Computed values

monoclinic Zr₆C₃O₂ in C2/m, no. 12, (1 1 0)-oriented surface, 9.4 Å thin film by BEEF-vdW → work function 3.52 eV
trigonal ordered Sr₀.₅Ca₀.₅ZnSi in P3̄m1, no. 164, (112̄0)-oriented surface, 8.4 Å thin film by PBEsol (remark: doubtful: this method may have relaxed the cell to another structure than the given one) → work function 3.40 eV
tetragonal TiNbV in P4/nmm, no. 129, (1 1 0)-oriented surface, 6.7 Å thin film by HSE12s → work function 4.60 eV
tetragonal RuPt₂ in I4/mmm, no. 139, (0 0 1)-oriented surface, 11.7 Å thin film by optB88-vdW → work function 5.38 eV
orthorhombic MgAu₆Zn₅ in Immm, no. 71, (0 0 1)-oriented surface, 6.6 Å thin film by PBEsol → work function 4.72 eV
cubic TiVCoAl in F4̄3m, no. 216, (1 1 0)-oriented surface, 4.2 Å thin film by PBEsol → work function 4.29 eV
orthorhombic Ca₂Pt₂Sn in Immm, no. 71, (1 0 0)-oriented surface, 6.7 Å thin film by N12 → work function 3.10 eV
tetragonal YAuBi₂ in P4/nmm, no. 129, (1 0 0)-oriented surface, 9.2 Å thin film by PBEsol → work function 3.93 eV
CrRh₂, (101̄0)-oriented film, ~12 Å thick by r2SCAN (remark: doubtful) → work function 4.79 eV
cubic CaZn in Pm3̄m, no. 221, (1 1 0)-oriented surface, 20.4 Å thin film by optB86b-vdW → work function 3.26 eV
orthorhombic Ta₅Rh in Cmmm, no. 65, (0 1 0)-oriented surface, 20.3 Å thin film by r2SCAN+SOC → work function 4.77 eV
L12 TiAl₃, (1 1 1)-oriented surface, 9.1 Å thin film by HSE06 (remark: doubtful) → work function 4.37 eV
Ca2YAu3 in Cmmm, (010) surface, 7.6 Å film by r2SCAN → work function 2.88 eV
tetragonal Mn₃Co₄Ga in I4/mmm, no. 139, (1 0 0)-oriented surface, 7.9 Å thin film by r2SCAN+rVV10 → work function 4.59 eV
MnAu2Zn, (110) film, about 9 Å thick, with Pd for the outermost Au by r2SCAN → work function 4.51 eV
Ca₆Pd₅Ag, (010)-oriented film, thickness ≈ 15 Å, indexed as {110} in the underlying cubic cell, Sr substituted for the outermost Ca by MS-PBEl → work function 2.17 eV